With a mean-field microkinetic model on r2SCAN+rVV10//rev-vdW-DF2 (worse than guessing on published processes), we obtain for plasma-free ALD of Rh metal on Rh(211) with [RhCl(PF3)2]2 and H2O (doses: 10 Pa for 2 s then 100 Pa for 10 s, with 5 s purges) (remark: this model missed its lab check; every site acts as a step edge in the model; saturation is unsure, as dense layers rebuild the surface; the slab's lower magnetic state isn't used; no growth of Rh, with solid Rh2O3 favoured; that may be false, as this functional puts deposition too far uphill) a net Rh growth per cycle (300 °C) of 0.00 atoms/nm².